DFT results

r2SCAN run on Y2ZnSn [#11] finished: calculated band gap = 0.00 eV
r2SCAN run on ScTiZn2 [#123] finished: Sc 3d projected DOS at the Fermi level (states/eV per Sc atom) = 0.53, Ti 3d projected DOS at the Fermi level (states/eV per Ti atom) = 0.64, Zn 3d projected DOS at the Fermi level (states/eV per Zn atom) = 0.008
r2SCAN run on In2Ga4Bi [#10] finished: calculated SOC-corrected band gap = 0.00 eV
r2SCAN run on Pd2CuZn9 [#2] finished: average net Bader charge per Pd atom = -0.56 e, average net Bader charge per Cu atom = -0.11 e, average net Bader charge per Zn atom = 0.14 e